Calculated properties

α-cristobalite SiO2(101) with 4.9 single silanols per nm², reaction O-Zr(NEtMe)3* + H2 → O-ZrH(NEtMe)2* + HNEtMe (co-reactant's ligand exchange; following O-H* + Zr(NEtMe)4 → O-Zr(NEtMe)3* + HNEtMe; the grafted Zr is bonded to one O and one OH of the surface), 1.63 nm² cell | HSE06-D3(BJ)//r²SCAN+rVV10 | calculated gap of the thin slab with its surface states (before the step) 4.36 eV | highest occupied level of the slab (before the step, relative to vacuum) -5.38 eV | lowest unoccupied level of the slab (before the step, relative to vacuum) -1.03 eV | calculated gap of the thin slab with its surface states (at the transition state) 4.49 eV | calculated gap of the thin slab with its surface states (after the step, with any gaseous product gone) 4.78 eV | highest occupied level of the slab (after the step, with any gaseous product gone, relative to vacuum) -5.81 eV
amorphous Si$_{3}$N$_{4}$ with 4.3 × 10¹⁴ F/cm² and 4.3 × 10¹⁴ NH/cm², etch step (*N)SiF3 + ClF3(g) → *N(ClF2) + SiF4(g) (ClF3 breaking the last Si-N back bond; once the site has reacted with 2 HF), at the Si that starts bonded to F at 1.57, F at 1.58, F at 1.58 and N at 1.67 Å, whose 1.67 Å bond breaks, 1.16 nm² cell | HSE06-D3(BJ)//r²SCAN+rVV10 (remark: its edge-sharing tetrahedra may be unusually reactive; one patch of a glass that a learned potential made; one site of one small amorphous model; the surface is metastable, as it has a lower form) | calculated gap of the thin slab with its surface states (after the step, with any gaseous product gone) 3.78 eV | highest occupied level of the slab (after the step, with any gaseous product gone, relative to vacuum) -7.09 eV | lowest unoccupied level of the slab (after the step, with any gaseous product gone, relative to vacuum) -3.30 eV